Computed values

When the reaction [C2H3O2]* + Ru(dmpd)2 → dmpd* + [C2H3O2]Ru(dmpd)* (Ru(dmpd)2 = bis(2,4-dimethylpentadienyl)ruthenium) at a full inhibitor layer of acetic acid (bound by AcOH → C2H3O2* + ½ H2; 7.6 per nm²) on clean (0001) surface of ruthenium (1.57 nm² periodic slab, gas held at 10 Pa) is calculated with transition-state theory on optB88-vdW//r²SCAN+rVV10 (remark: not checked against measurements; a surface atom is drawn up, over an unknown barrier; from a constrained structure, not a true saddle; its electronic state is in doubt; with estimated vibrations), the decadic logarithm of the rate coefficient in s⁻¹ for reaction out of the adsorbed state at 250 °C is -62.8.
When the reaction [C5H7O2]* + MoCl5 → Cl* + [C5H7O2]MoCl4* at a full inhibitor layer of acetylacetone (enol) (bound by Hacac + OH* → C5H7O2* + H2O; 3.3 per nm²), less one molecule per cell, on amorphous HfO2 surface with an OH density of 6.7 nm⁻² (1.19 nm² periodic slab, gas held at 10 Pa) is calculated with transition-state theory on rev-vdW-DF2//r²SCAN+rVV10 (remark: not checked against measurements; its electronic state is in doubt; one patch of a glass that a learned potential made; with estimated vibrations), the decadic logarithm of the rate coefficient in s⁻¹ for reaction out of the adsorbed state at 400 °C is 4.8.